Compound, Symmetry, Theory, Result
Ni₉Ge₂Si, No. 123, r2SCAN, states at the Fermi level per eV per atom of its element (Ni 3d) 0.62; states at the Fermi level per eV per atom of its element (Ge 4s) 0.00; states at the Fermi level per eV per atom of its element (Ge 4p) 0.059; states at the Fermi level per eV per atom of its element (Si 3p) 0.053
Pd₂IrTe₆, No. 162, r2SCAN+rVV10, states at the Fermi level per eV per atom of its element (Pd 4d) 0.20; states at the Fermi level per eV per atom of its element (Ir 5d) 0.21; states at the Fermi level per eV per atom of its element (Te 5s) 0.020; states at the Fermi level per eV per atom of its element (Te 5p) 0.33
HfAuZn₃, No. 62, r2SCAN, states at the Fermi level per eV per atom of its element (Hf 5d) 1.05; states at the Fermi level per eV per atom of its element (Au 5d) 0.055; states at the Fermi level per eV per atom of its element (Zn 3d) 0.009
Pd₆CuIn₃, No. 11, r2SCAN, states at the Fermi level per eV per atom of its element (Pd 4d) 0.23; states at the Fermi level per eV per atom of its element (Cu 3d) 0.13; states at the Fermi level per eV per atom of its element (In 5s) 0.068; states at the Fermi level per eV per atom of its element (In 5p) 0.31
Ag₂Au₈Al₃, No. 65, r2SCAN, states at the Fermi level per eV per atom of its element (Ag 4d) 0.041; states at the Fermi level per eV per atom of its element (Au 5d) 0.093; states at the Fermi level per eV per atom of its element (Al 3p) 0.33
YFe₃CoB, No. 191, r2SCAN, states at the Fermi level per eV per atom of its element (Y 4d) 0.31; states at the Fermi level per eV per atom of its element (Fe 3d) 0.43; states at the Fermi level per eV per atom of its element (Co 3d) 0.45; states at the Fermi level per eV per atom of its element (B 2p) 0.12
Y₃Te₂Se₂, No. 12, r2SCAN+rVV10, states at the Fermi level per eV per atom of its element (Y 4d) 0.54; states at the Fermi level per eV per atom of its element (Te 5s) 0.001; states at the Fermi level per eV per atom of its element (Te 5p) 0.061; states at the Fermi level per eV per atom of its element (Se 4p) 0.045
SrCa8Ag6, R-3, r2SCAN, states at the Fermi level per eV per atom of its element (Sr 4d) 1.25; states at the Fermi level per eV per atom of its element (Ca 3d) 0.84; states at the Fermi level per eV per atom of its element (Ag 4d) 0.025
LaNiP, No. 194, r2SCAN, states at the Fermi level per eV per atom of its element (La 5d) 0.52; states at the Fermi level per eV per atom of its element (La 4f) 0.048; states at the Fermi level per eV per atom of its element (Ni 3d) 0.31; states at the Fermi level per eV per atom of its element (P 3p) 0.17
Mg4Co, Ibam, r2SCAN, states at the Fermi level per eV per atom of its element (Co 3d) 0.50
LaAu₅Ga₂Sn, No. 123, r2SCAN, states at the Fermi level per eV per atom of its element (Sn 5p) 0.64
Hf₂MoZn, No. 123, r2SCAN, states at the Fermi level per eV per atom of its element (Hf 5d) 0.80; states at the Fermi level per eV per atom of its element (Mo 4d) 0.88; states at the Fermi level per eV per atom of its element (Zn 3d) 0.020
Hf₂NbZn, No. 123, r2SCAN, states at the Fermi level per eV per atom of its element (Hf 5d) 1.04; states at the Fermi level per eV per atom of its element (Nb 4d) 1.31; states at the Fermi level per eV per atom of its element (Zn 3d) 0.021
MnFe₂Ge₃, No. 65, r2SCAN, states at the Fermi level per eV per atom of its element (Mn 3d) 0.66; states at the Fermi level per eV per atom of its element (Fe 3d) 0.60; states at the Fermi level per eV per atom of its element (Ge 4s) 0.027; states at the Fermi level per eV per atom of its element (Ge 4p) 0.18
SrZn₂Sb₂, No. 164, r2SCAN+rVV10, states at the Fermi level per eV per atom of its element (Sr 4d) 0.001; states at the Fermi level per eV per atom of its element (Zn 3d) 0.001; states at the Fermi level per eV per atom of its element (Sb 5s) 0.001; states at the Fermi level per eV per atom of its element (Sb 5p) 0.018
HfMnCu4, F-43m, r2SCAN, states at the Fermi level per eV per atom of its element (Hf 5d) 1.13; states at the Fermi level per eV per atom of its element (Mn 3d) 0.58; states at the Fermi level per eV per atom of its element (Cu 3d) 0.17